Calculated properties

cubic Y2O3 in Ia-3, N migration by the vacancy mechanism, path: the lowest for long-range travel, on O's site, paired with a vacancy of O, charge -1 / DFT-r2SCAN (remark: a rival form or path lies close; not checked against measurements) / migration energy Em at ΔV/V0 = -1.5% (hydrostatic): 2.114 eV / migration energy Em at ΔV/V0 = +1.5% (hydrostatic): 2.076 eV / migration energy at -2% biaxial strain in the (001) plane for the most favorable orientation: 2.029 eV / migration energy at +2% biaxial strain in the (001) plane for the most favorable orientation: 2.019 eV / migration energy at -1% strain under uniaxial stress along [110], most favorable orientation: 2.089 eV / migration energy at +1% strain under uniaxial stress along [110], most favorable orientation: 2.075 eV
θ-alumina, Cl diffusing interstitially, path: the lowest for long-range travel along one line, charge +1 / DFT-r2SCAN (remark: a rival form or path lies close; not checked against measurements) / migration energy Em at ΔV/V0 = -1.5% (hydrostatic): 0.226 eV / migration energy Em at ΔV/V0 = +1.5% (hydrostatic): 0.263 eV / hopping barrier for (001) biaxial strain of -2%: 0.103 eV / hopping barrier for (001) biaxial strain of +2%: 0.241 eV / Em under [100] uniaxial stress at -1% strain: 0.332 eV / Em under [100] uniaxial stress at +1% strain: 0.152 eV
platinum, vacancy-mediated In diffusion on the Pt sublattice, path: the lowest for long-range travel / DFT-PBEsol (remark: this method missed its lab check) / migration energy Em at ΔV/V0 = -1.5% (hydrostatic): 1.446 eV / migration energy Em at ΔV/V0 = +1.5% (hydrostatic): 1.313 eV / migration energy at -2% biaxial strain in the (111) plane for the most favorable orientation: 1.358 eV / migration energy at +2% biaxial strain in the (111) plane for the most favorable orientation: 1.271 eV / migration energy at -1% strain under uniaxial stress along [100], most favorable orientation: 1.328 eV / migration energy at +1% strain under uniaxial stress along [100], most favorable orientation: 1.284 eV
BN in F-43m, Be migration by the vacancy mechanism, path: the lowest for long-range travel, on B's site, paired with a vacancy of B, charge -4 / DFT-r2SCAN (remark: the pair may not be bound; not checked against measurements) / migration energy Em at ΔV/V0 = -1.5% (hydrostatic): 3.539 eV / migration energy Em at ΔV/V0 = +1.5% (hydrostatic): 3.473 eV / migration energy at -2% biaxial strain in the (001) plane for the most favorable orientation: 3.246 eV / migration energy at +2% biaxial strain in the (001) plane for the most favorable orientation: 3.204 eV / migration energy at -1% strain under uniaxial stress along [110], most favorable orientation: 3.437 eV / migration energy at +1% strain under uniaxial stress along [110], most favorable orientation: 3.409 eV
aluminum arsenide, vacancy-mediated Sn diffusion on the Al sublattice, path: the lowest for long-range travel, charge -2 / DFT-r2SCAN (remark: a rival form or path lies close; not checked against measurements) / migration energy Em at ΔV/V0 = -1.5% (hydrostatic): 1.938 eV / migration energy Em at ΔV/V0 = +1.5% (hydrostatic): 1.970 eV / migration energy at -2% biaxial strain in the (001) plane for the most favorable orientation: 1.726 eV / migration energy at +2% biaxial strain in the (001) plane for the most favorable orientation: 1.834 eV / migration energy at -1% strain under uniaxial stress along [110], most favorable orientation: 1.887 eV / migration energy at +1% strain under uniaxial stress along [110], most favorable orientation: 1.928 eV
anatase (titanium dioxide), Zn diffusing interstitially, path: the lowest for long-range travel, charge +2 / DFT-r2SCAN (remark: not checked against measurements) / migration energy Em at ΔV/V0 = -1.5% (hydrostatic): 0.685 eV / migration energy Em at ΔV/V0 = +1.5% (hydrostatic): 0.608 eV / hopping barrier for (001) biaxial strain of -2%: 0.518 eV / hopping barrier for (001) biaxial strain of +2%: 0.759 eV / migration energy at -1% strain under uniaxial stress along [100], most favorable orientation: 0.581 eV / migration energy at +1% strain under uniaxial stress along [100], most favorable orientation: 0.634 eV
magnesium oxide, He diffusing interstitially, path: the lowest for long-range travel, charge 0 / DFT-r2SCAN (remark: not checked against measurements) / migration energy Em at ΔV/V0 = -1.5% (hydrostatic): 0.838 eV / migration energy Em at ΔV/V0 = +1.5% (hydrostatic): 0.736 eV / migration energy at -2% biaxial strain in the (001) plane for the most favorable orientation: 0.670 eV / migration energy at +2% biaxial strain in the (001) plane for the most favorable orientation: 0.440 eV / migration energy at -1% strain under uniaxial stress along [110], most favorable orientation: 0.771 eV / migration energy at +1% strain under uniaxial stress along [110], most favorable orientation: 0.658 eV
rutile tin dioxide in P4₂/mnm, No. 136, S diffusing interstitially, path: the lowest for long-range travel along one line, charge +2 / DFT-r2SCAN (remark: a rival form or path lies close; not checked against measurements) / migration energy Em at ΔV/V0 = -1.5% (hydrostatic): 1.290 eV / migration energy Em at ΔV/V0 = +1.5% (hydrostatic): 1.427 eV / hopping barrier for (001) biaxial strain of -2%: 1.359 eV / hopping barrier for (001) biaxial strain of +2%: 1.296 eV / migration energy at -1% strain under uniaxial stress along [100], most favorable orientation: 1.350 eV / migration energy at +1% strain under uniaxial stress along [100], most favorable orientation: 1.344 eV
cubic scandium oxide in Ia3̄, No. 206, vacancy-mediated Fe diffusion on the Sc sublattice, path: the lowest for long-range travel, charge -3 / DFT-r2SCAN (remark: a rival form or path lies close; the supercell may bias an open shell's anisotropy; not checked against measurements) / migration energy Em at ΔV/V0 = -1.5% (hydrostatic): 2.327 eV / migration energy Em at ΔV/V0 = +1.5% (hydrostatic): 2.382 eV / migration energy at -2% biaxial strain in the (001) plane for the most favorable orientation: 2.092 eV / migration energy at +2% biaxial strain in the (001) plane for the most favorable orientation: 2.235 eV / migration energy at -1% strain under uniaxial stress along [110], most favorable orientation: 2.304 eV / migration energy at +1% strain under uniaxial stress along [110], most favorable orientation: 2.337 eV
rhombohedral perovskite lanthanum aluminate, Zn diffusing interstitially, path: the lowest for long-range travel, charge +2 / DFT-r2SCAN (remark: rough, as the host's stress is far from linear; not checked against measurements) / migration energy Em at ΔV/V0 = -1.5% (hydrostatic): 1.199 eV / migration energy Em at ΔV/V0 = +1.5% (hydrostatic): 1.057 eV / hopping barrier for (001) biaxial strain of +2%: 0.708 eV
tungsten, vacancy-mediated Ga diffusion on the W sublattice, path: the lowest for long-range travel / DFT-PBEsol (remark: this method missed its lab check) / migration energy Em at ΔV/V0 = -1.5% (hydrostatic): 2.024 eV / migration energy Em at ΔV/V0 = +1.5% (hydrostatic): 2.017 eV / migration energy at -2% biaxial strain in the (110) plane for the most favorable orientation: 1.936 eV / migration energy at +2% biaxial strain in the (110) plane for the most favorable orientation: 1.916 eV / migration energy at -1% strain under uniaxial stress along [100], most favorable orientation: 2.007 eV / migration energy at +1% strain under uniaxial stress along [100], most favorable orientation: 2.001 eV
zinc-blende GaP in F-43m, Ni migration by the interstitial mechanism, path: the lowest for long-range travel, charge 0 / DFT-r2SCAN (remark: not checked against measurements) / migration energy Em at ΔV/V0 = -1.5% (hydrostatic): 0.655 eV / migration energy Em at ΔV/V0 = +1.5% (hydrostatic): 0.674 eV / migration energy at -2% biaxial strain in the (001) plane for the most favorable orientation: 0.625 eV / migration energy at -1% strain under uniaxial stress along [110], most favorable orientation: 0.646 eV / migration energy at +1% strain under uniaxial stress along [110], most favorable orientation: 0.657 eV
gallium arsenide, Si diffusing interstitially, path: the lowest for long-range travel, charge 0 / DFT-r2SCAN (remark: a rival form or path lies close; this method missed its lab check) / migration energy Em at ΔV/V0 = -1.5% (hydrostatic): 0.733 eV / migration energy Em at ΔV/V0 = +1.5% (hydrostatic): 0.767 eV / migration energy at +2% biaxial strain in the (001) plane for the most favorable orientation: 0.878 eV / migration energy at -1% strain under uniaxial stress along [110], most favorable orientation: 0.791 eV / migration energy at +1% strain under uniaxial stress along [110], most favorable orientation: 0.805 eV